Simulation summary

hexagonal AlNb₃B₅ (space group P6̄2m), wavelength: 633, thickness: 10
functional: r2SCAN, from the optical spectrum
plasma energy of the free electrons: 5.28 eV

tetragonal SnAl₃Ba (space group I4mm), wavelength: 633, thickness: 10
functional: PBEsol, from the optical spectrum
plasma energy of the free electrons: 4.34 eV

AcTe3S (space group P4/nmm), wavelength: 633, thickness: 10
functional: r2SCAN, from the optical spectrum
plasma energy of the free electrons: 6.53 eV

cubic Sn₃Sr (space group Pm3̄m)
functional: r2SCAN, from the optical spectrum
plasma energy of the free electrons: 4.70 eV

tetragonal Al₂Pt₂Ba (space group P4/nmm)
functional: r2SCAN+rVV10, from the optical spectrum
plasma energy of the free electrons: 4.80 eV

L21 AlPd₂Sc
functional: r2SCAN, from the optical spectrum
plasma energy of the free electrons: 5.94 eV

ScIn2Sn2 (space group Cmmm), wavelength: 300, thickness: 10
functional: PBE, from the optical spectrum
plasma energy of the free electrons: 5.18 eV

CsScBrCl2 (space group Cmcm)
functional: r2SCAN+rVV10, from the optical spectrum
plasma energy of the free electrons: 2.10 eV

Mg3TiC (space group P4/mmm)
functional: r2SCAN, from the optical spectrum
plasma energy of the free electrons: 3.85 eV

Sr3N (space group P63/mcm)
functional: r2SCAN, from the optical spectrum
plasma energy of the free electrons: 2.86 eV

tetragonal Pt₂RbB (space group P4/mmm), wavelength: 633, thickness: 10
functional: PBEsol, from the optical spectrum
plasma energy of the free electrons: 3.03 eV

tetragonal Co₄ScYSi₄ (space group P4/mmm)
functional: r2SCAN, from the optical spectrum
plasma energy of the free electrons: 3.83 eV

trigonal MnReTi (space group P3̄m1)
functional: r2SCAN, from the optical spectrum
plasma energy of the free electrons: 4.21 eV

hexagonal Mo₃KS₃ (space group P6₃/m)
functional: r2SCAN, from the optical spectrum
plasma energy of the free electrons: 1.83 eV

tetragonal SnNi₆Se₂ (space group I4̄m2)
functional: r2SCAN+rVV10, from the optical spectrum
plasma energy of the free electrons: 3.50 eV

cubic In₂Cu (space group Fm3̄m), wavelength: 633, thickness: 10
functional: r2SCAN, from the optical spectrum
plasma energy of the free electrons: 8.51 eV

orthorhombic Rh₂CaB₂ (space group Fddd)
functional: r2SCAN, from the optical spectrum
plasma energy of the free electrons: 2.40 eV

CsCl-type RhY
functional: r2SCAN, from the optical spectrum
plasma energy of the free electrons: 4.71 eV

hexagonal Ga₃Pd₂Y (space group P6/mmm)
functional: r2SCAN, from the optical spectrum
plasma energy of the free electrons: 5.62 eV

cubic Ta₃N₄ (space group Pm3̄m), wavelength: 633, thickness: 10
functional: PBEsol, from the optical spectrum
plasma energy of the free electrons: 7.69 eV

rhombohedral BeZr₃C₃ (space group R3m), wavelength: 633, thickness: 10
functional: PBE, from the optical spectrum
plasma energy of the free electrons: 3.34 eV

tetragonal Al₂Y₃ (space group P4/mbm), wavelength: 633, thickness: 10
functional: PBEsol, from the optical spectrum
plasma energy of the free electrons: 2.53 eV

Li2Mg4Ag2Si3 (space group Immm)
functional: r2SCAN, from the optical spectrum
plasma energy of the free electrons: 1.57 eV

LiSn (space group Pm-3m)
functional: r2SCAN, from the optical spectrum
plasma energy of the free electrons: 9.21 eV

orthorhombic ReMo₂SiC (space group Cmcm)
functional: r2SCAN, from the optical spectrum
plasma energy of the free electrons: 4.61 eV

trigonal Pb₃MgLi₂ (space group P3̄m1)
functional: r2SCAN, from the optical spectrum
plasma energy of the free electrons: 8.65 eV

rhombohedral Ba₃KF₆ (space group R3̄m)
functional: r2SCAN, from the optical spectrum
plasma energy of the free electrons: 1.81 eV

Ca2Pd2Al (space group C2/c)
functional: r2SCAN, from the optical spectrum
plasma energy of the free electrons: 2.98 eV

cubic Ag₃PdY₄ (space group Im3̄m)
functional: r2SCAN, from the optical spectrum
plasma energy of the free electrons: 5.08 eV

tetragonal Cd₃Li (space group I4/mmm), wavelength: 300, thickness: 10
functional: PBEsol, from the optical spectrum
plasma energy of the free electrons: 7.87 eV

cubic SnCdMgLi (space group F4̄3m), wavelength: 250, thickness: 10
functional: PBEsol, from the optical spectrum
plasma energy of the free electrons: 6.87 eV

trigonal Zr₂CaS₃ (space group P3̄m1)
functional: r2SCAN+rVV10, from the optical spectrum
plasma energy of the free electrons: 4.37 eV